Simulation summary

| Formula | System | Functional | Remark | ¹⁷O QCC (C_Q) [MHz] |
|---|---|---|---|---|
| InGaZnO4 with an amorphous structure | O atom (bonded to 2 Ga and 1 Zn; 2.85 Å from the defect) at an O vacancy holding two H (charge 0; as two H on metals; the missing O was bonded to 1 Ga and 2 Zn; nearest metals Zn at 1.5 Å, Zn at 2.7 Å, Zn at 2.8 Å, Zn at 3.5 Å and Ga at 3.5 Å) | LAK on r2SCAN geometries | such values missed their lab check; a learned potential made the glass; the structure isn't a minimum in HSE06; includes a lasting rearrangement of the glass | 4.92 |